Calculated properties

Formula & Space group & System & Theory & Remark & Result \\
\hline
4H-silicon carbide & - & phosphorus–phosphorus defect pair (PSi–PC), 4H polytype, charge 0, Cs symmetry, local vibrational mode: the 3rd highest of 3, mostly of atoms other than the defect's P, in a phonon gap & r2SCAN & - & squared amplitude of the normalized mass-weighted eigenvector on a C atom 1.81 Å from the defect P 0.25; mode KE fraction on one C at 1.82 Å from defect P (higher of 2 values) 0.22; kinetic energy fraction of the mode localized on the smaller contributor of the 2 C neighbors at 1.82 Å from the defect P 0.17; squared amplitude of the normalized mass-weighted eigenvector on a Si atom 2.55 Å from the defect P 0.04; squared amplitude of the normalized mass-weighted eigenvector on a Si atom 2.56 Å from the defect P 0.03; squared amplitude of the normalized mass-weighted eigenvector on a Si atom 2.54 Å from the defect P 0.03 \\
β-Ga2O3 & C2/m & Ca on Ga's site next to Li on Ga's site, charge -2, spin 1/2, on the Ga site with 4 O at a mean 1.84 Å and the Ga site with 6 O at a mean 2.00 Å, about C1 symmetry, nucleus: O with 2 Ga at 1.78 to 1.84 Å and 1 Li at 1.84 Å, 2.66 Å from the atom with the most spin & r²SCAN on HSE06 geometries & in a test radical the isotropic part was over 25% off the all-electron value & Fermi contact hyperfine coupling a_iso of ¹⁷O -17.8 MHz; A_dip(¹⁷O) (A∥ = A_iso + 2A_dip) -15.1 MHz \\
Hf2Si2O5N2 in non-crystalline form & - & reaction Si-O + H2 → Si-H + H-O of one molecule with one Si-O bond, at one representative 1.66 Å bond, attacked Si coordinated to 2 O and 2 N, leaving O coordinated to 1 Si and 2 Hf at 92° and 97° to that bond & r²SCAN on r²SCAN+rVV10 geometries & barely checked against measurements; a learned potential made the glass; other bonds change too; probably about 0.2 eV too low, to judge by coupled cluster on molecules; the search is unsure in glasses with a metal; the highest of 2 saddles & E(TS) − E(free molecule) − E(empty glass) 3.15 eV; energy barrier relative to the most stable pre-reaction complex at the bond 2.11 eV \\
bare, unpassivated (10-10) AlN & - & surface Al atom (bonded to 3 N, and to B of the adsorbate; level with the adsorbate-free surface's top heavy atom) beside reacted B2H6 (rearranged), θ = 1.08 nm⁻² & r²SCAN ΔSCF on r²SCAN+rVV10 geometries & its lab check passed, but had no case like this; other products may be lower & binding energy offset of the aluminum 2p3/2 photoemission peak from the substrate's own peak 1.41 eV; Al 2p3/2 CLS in the initial-state approximation, relative to the substrate peak 1.25 eV; Al 2p3/2 final-state shift vs. the substrate line 0.16 eV \\
polar orthorhombic (Pca21) ZrO2 with Ce on 12.5% of the cation sites & - & (001) film at +2% biaxial strain, one quasi-random Zr28Ce4O64 cell, uniform polarization reversal with oxygen crossing the cation planes, through Pbcm & PBEsol & not checked against measurements & ferroelectric switching barrier 140.8 meV per formula unit; ΔE(reversed − initial), same dopant site occupancy -0.3 meV per formula unit; spontaneous polarisation along c, taken as half the switched charge 73.3 μC/cm2 \\
bare Ru(0001) & - & ordered monolayer of the thiol C6H5F9S (R-SH → RS* + ½ H2, R = 1H,1H,2H,2H-perfluorohexyl), 2.65 molecules per nm², 1 per cell & rev-vdW-DF2 & - & number of gauche defects in the tails 0 per cell; number of adsorbate–surface bonds averaged over the molecules 3 per molecule; mean bond length between adsorbate S and surface Ru 2.32 Å \\
amorphous 5:1:6 indium-gallium-zinc oxide & - & In atom (bonded to 5 O; 3.42 Å from the defect) at interstitial H (charge +1; as a hydroxyl; nearest metals In at 2.5 Å, In at 2.6 Å, In at 2.7 Å, Ga at 2.7 Å and Zn at 3.0 Å) & r2SCAN & not checked against measurements; a learned potential made the glass; without the cell's charged background, about 0.2 eV higher per unit of positive charge; with the core hole its sign may differ & initial-state chemical shift of the In 1s binding energy from its mean in the defect-free film 0.25 eV; initial-state In 1s core-level binding energy shift relative to the same atom in the defect-free structure 0.03 eV \\
amorphous 1:4:1 indium-gallium-zinc oxide & - & O atom (bonded to 1 In and 2 Ga; 3.83 Å from the defect) at an O vacancy (charge +2; the missing O was bonded to 1 In and 2 Ga; nearest metals Ga at 2.6 Å, In at 2.6 Å, Ga at 2.8 Å, Ga at 3.0 Å and Ga at 3.2 Å) & r2SCAN & such values missed their lab check; a learned potential made the glass & NQCC C_Q for ¹⁷O 5.90 MHz; η (EFG) 0.23 \\
ZrSi2 & Cmcm & Ru migration by the vacancy mechanism, on Zr's site, paired with a vacancy of Zr, axes c < a < b & optB86b-vdW on r²SCAN geometries & not checked against measurements & vacancy–solute binding energy, positive for attraction 0.08 eV \\
surface step CHCHC* → CHC* + CH* on aluminum/copper-terminated η2-CuAl(001), cell axes b < c < a & - & - & harmonic transition-state theory on r²SCAN+rVV10//rev-vdW-DF2 & the same calculation in rev-vdW-DF2 missed its lab check on barriers; the surface itself rearranges; a much lower path may exist & log10(kf/s⁻¹) at 200 °C -3.5; log10(kf/s⁻¹) at 300 °C -0.7; log10(kf/s⁻¹) at 400 °C 1.4; log10(k_rev/s⁻¹) at 300 °C, per site at unit coverages 1.3 \\
CFO* → CF* + O* on Pt(111) & - & - & rev-vdW-DF2 & - & O–C distance in the transition state, breaking bond 1.88 Å; magnitude of the imaginary vibrational wavenumber at the saddle point, slab kept rigid 502 1/cm; Bader charge on the adsorbate in the transition state (net) -0.65 e; E_ZPE(TS) − E_ZPE(IS) -0.07 eV \\
amorphous 1:1:4 indium-gallium-zinc oxide & - & O atom (bonded to 2 In and 2 Zn; 2.58 Å from the defect) at an O vacancy (charge +2; the missing O was bonded to 1 In, 1 Ga and 2 Zn; nearest metals Zn at 2.6 Å, In at 2.6 Å, Ga at 2.7 Å, Zn at 2.8 Å and Ga at 3.2 Å) & HSE06 on r²SCAN geometries & such values missed their lab check; a learned potential made the glass & NQCC C_Q for ¹⁷O -3.20 MHz \\